Calculated properties

* YbPt2B in P6_222, No. 180: BEEF-vdW density of states within about 0.4 eV of the Fermi level 0.370 states/eV per atom